DFT results

1. NbNi3 (space group P63/mmc), (10-10) slab, d_slab = 8.8 Å: r²SCAN average distance from each atom to its closest neighbor 2.438 Å, distance between the top and bottom atomic planes of the slab 7.065 Å, minimum nearest-neighbour distance 2.388 Å
2. TaS2 (space group R-3m), Bi substituting for S (site 1 of 2), 1 in 16: optB88-vdW average DOS within approximately ±0.4 eV of the Fermi level 0.490 states/eV per atom
3. InGa4P5 (space group R3m), (11-20) slab, d_slab = 3.9 Å: LDA electron affinity 3.93 eV
4. ZnIn2MnO6 (space group R3), Pb substituting for In (site 1 of 2), 1 in 8: r²SCAN total spin moment per cell 11 Bohr magnetons, maximum spin magnetic moment on a single atom 2.661 Bohr magnetons